Computed values

| Crystal | Space group | System | Method | Result |
|---|---|---|---|---|
| In1 Pd1 | Pm3̄m, no. 221 | +2.25% uniaxial strain along [111], other dimensions held | r²SCAN | N(E) within ~0.2 eV of E_F 0.323 states/eV per atom; average electron speed at the Fermi level 10.86 10⁵ m/s; energy relative to the unstrained structure 4.933 meV atom⁻¹; applied uniaxial stress (σ > 0 for tension) 4.148 GPa |
| Al1 B4 Mo1 | P6/mmm, no. 191 | -2.4% uniaxial strain along [1-100], other dimensions held | GGA-PBEsol | N(E) within ~0.2 eV of E_F 0.364 states/eV per atom; energy relative to the unstrained structure 9.487 meV atom⁻¹; applied uniaxial stress (σ > 0 for tension) -15.14 GPa |
| Pb7 Si1 | R3m, no. 160 | - | r²SCAN | N(E) within ~0.2 eV of E_F 0.258 states/eV per atom |
| In1 Mn1 | P6/mmm, no. 191 | +2% uniaxial strain along [11-20], other dimensions held | optB86b-vdW | N(E) within ~0.2 eV of E_F 1.231 states/eV per atom; spin polarization P close to the Fermi level -53.76 %; maximum atom-resolved spin moment 3.230 μB |
| Au1 Pd4 Sn1 | C2/m, no. 12 | +1.5% uniaxial strain along [001], other dimensions held | r2SCAN+SOC | N(E) within ~0.2 eV of E_F 0.385 states/eV per atom; energy relative to the unstrained structure 2.263 meV atom⁻¹; applied uniaxial stress (σ > 0 for tension) 2.925 GPa |
| Ag1 Cd1 Zr2 | P4/mmm, no. 123 | - | AM05 | N(E) within ~0.2 eV of E_F 0.924 states/eV per atom; average electron speed at the Fermi level 4.239 10⁵ m/s |
| scandium(III) telluride | C2/c, no. 15 | at 2 GPa | rev-vdW-DF2 | N(E) within ~0.2 eV of E_F 0.063 states/eV per atom |
| Ag5 Pd1 | Cmmm, no. 65 | +0.8% biaxial strain in the (100) plane | LDA | N(E) within ~0.2 eV of E_F 0.279 states/eV per atom |
| Cr7 Mo1 | I4/mmm, no. 139 | +1% biaxial strain in the (001) plane | GGA-PBEsol | N(E) within ~0.2 eV of E_F 0.735 states/eV per atom; energy relative to the unstrained structure 4.168 meV atom⁻¹; mean in-plane stress σ_∥ (positive = tensile) 5.554 GPa |
| B1 C1 Nb1 Zr1 | P4/mmm, no. 123 | - | WC | N(E) within ~0.2 eV of E_F 0.237 states/eV per atom; average electron speed at the Fermi level 4.270 10⁵ m/s |
| Ga1 Pd2 Y3 | P4/mmm, no. 123 | - | GGA-PBEsol | N(E) within ~0.2 eV of E_F 0.592 states/eV per atom; G_Hill 34.78 GPa; Young's modulus (Voigt–Reuss–Hill average) 92.09 GPa; elastic tensor component C11 127.5 GPa; elastic tensor component C12 70.16 GPa; elastic tensor component C13 66.91 GPa |
| In1 Se2 Sn1 Zn3 | R3̄m, no. 166 | - | SG4 | N(E) within ~0.2 eV of E_F 0.208 states/eV per atom |
| GeSi7C2 | R3m | - | optB88-vdW | N(E) within ~0.2 eV of E_F 0.093 states/eV per atom |
| Pd1 Pt1 W1 | Cmcm, no. 63 | +2.4% biaxial strain in the (100) plane | vdW-DF3-opt1 | N(E) within ~0.2 eV of E_F 0.647 states/eV per atom |
| Hg1 S2 Sn1 | R3̄m, no. 166 | - | HSE | N(E) within ~0.2 eV of E_F 0.076 states/eV per atom |
| Mo1 Rh1 Zr2 | P4/mmm, no. 123 | on the lattice of Zr2MoAg | HISS | N(E) within ~0.2 eV of E_F 0.680 states/eV per atom; average electron speed at the Fermi level 3.983 10⁵ m/s |